Calculated properties

RbK2ScCl6 [R-3], +0.5% uniaxial strain along [11-20] by DD-PBE0 → calculated lowest direct bandgap 8.241 eV